DFT results

## trigonal AlLiCs2Cl6 in P-3m1, No. 164
r²SCAN+rVV10 results
mean atomic volume: 26 A^3/atom